crystal, symmetry, theory, total magnetic moment per atom [μB/atom]
CuMg₂GaSe₄, #82, DFT (r2SCAN), 0.00